barium palladium oxide (Ba2PdO4) in Cmmm
functional: LDA
formation energy from the elements: -1.9 eV/atom

ordered SnS1.75Te0.25 in R3m
functional: HISS
average volume per atom: 24 Å³/atom

strontium bismuth silver selenide (SrBiAgSe3) in Cmcm
functional: HLE16
calculated direct gap Eg,dir: 1.812 eV

ordered AlSb0.5As0.5 in P4/mmm, uniaxial strain ε = +2.4% along [110]
functional: GGA-PBEsol
DOS within ~0.2 eV of EF: 0.510 states/eV per atom
average Fermi velocity: 6.223 10⁵ m/s
uniaxial tensile stress (negative in compression): 2.904 GPa

NbSi4C5 in P3m1
functional: MACE-MPA-0 (machine-learned potential)
remark: doubtful: the cell is unstable against strain in DFT
B0: 195 GPa

tetragonal zirconia
functional: GGA-PBEsol
lowest ω_opt(Γ) (< 0 if imaginary): 114.7 cm^-1
ε∞ (isotropic average): 5.588
orientationally averaged refractive index in the long-wavelength limit: 2.364
birefringence Δn (ne − no): -0.130
expt.: electronic permittivity = 4.9 (tetragonal, average over directions); ZrO2 (baddeleyite, P21/c): size of the birefringence = 0.07 (greatest minus least index); ZrO2 (tetragonal, P42/nmc): refractive index = 2.05 (film, visible region, approximate)

barium silver copper silicide (BaAgCuSi) in R3m
functional: GGA-PBEsol
Debye temperature ΘD from the average sound velocity: 237.6 K

ordered CdSe0.8Te0.2 in I4/m
functional: r2SCAN+D3(BJ)
DOS within ~0.4 eV of EF: 0.299 states/eV per atom